Rb2Zn2SnTe4 (C2/m), 119Sn Mössbauer spectrum / r2SCAN+rVV10 / Sn IS vs. CaSnO3 or SnO2 3.77 mm/s / electric quadrupole splitting at the tin nucleus -0.86 mm/s / principal EFG component V_zz at the Sn site 10.4 ×10²¹ V/m² / asymmetry parameter of the electric field gradient at Sn 0.04
La2Sc2Sn2O (I4/mmm), 119Sn Mössbauer spectrum / DFT (r2SCAN) / Sn IS vs. CaSnO3 or SnO2 1.80 mm/s / electric quadrupole splitting at the tin nucleus -0.07 mm/s / principal EFG component V_zz at the Sn site 0.78 ×10²¹ V/m² / asymmetry parameter of the electric field gradient at Sn 0.00
Sr2Au15Sn2 (R-3m), 119Sn Mössbauer spectrum / DFT (r2SCAN) / Sn IS vs. CaSnO3 or SnO2 2.43 mm/s / electric quadrupole splitting at the tin nucleus 1.52 mm/s / principal EFG component V_zz at the Sn site -18.4 ×10²¹ V/m² / asymmetry parameter of the electric field gradient at Sn 0.00
Li2Au4AlSn (R-3m), 119Sn Mössbauer spectrum / DFT (r2SCAN) / Sn IS vs. CaSnO3 or SnO2 2.01 mm/s / electric quadrupole splitting at the tin nucleus -0.36 mm/s / principal EFG component V_zz at the Sn site 4.31 ×10²¹ V/m² / asymmetry parameter of the electric field gradient at Sn 0.00
tetragonal SnCrRb2Br6 (I4/mmm, #139), 119Sn Mössbauer spectroscopy / r2SCAN+rVV10 / Sn IS vs. CaSnO3 or SnO2 3.96 mm/s / electric quadrupole splitting at the tin nucleus -0.28 mm/s / principal EFG component V_zz at the Sn site 3.37 ×10²¹ V/m² / asymmetry parameter of the electric field gradient at Sn 0.00
cubic SnZnNiCo (F-43m, #216), 119Sn Mössbauer spectroscopy / DFT (r2SCAN) / Sn IS vs. CaSnO3 or SnO2 1.28 mm/s / electric quadrupole splitting at the tin nucleus 0.00 mm/s
monoclinic SnNaKS2 (C2/m, #12), 119Sn Mössbauer spectroscopy / r2SCAN+rVV10 / Sn IS vs. CaSnO3 or SnO2 2.43 mm/s / electric quadrupole splitting at the tin nucleus 2.01 mm/s / principal EFG component V_zz at the Sn site -23.9 ×10²¹ V/m² / asymmetry parameter of the electric field gradient at Sn 0.28
tetragonal SnCuOS (P4/nmm, #129), 119Sn Mössbauer spectroscopy / r2SCAN+rVV10 / Sn IS vs. CaSnO3 or SnO2 2.61 mm/s / electric quadrupole splitting at the tin nucleus 2.13 mm/s / principal EFG component V_zz at the Sn site -25.7 ×10²¹ V/m² / asymmetry parameter of the electric field gradient at Sn 0.00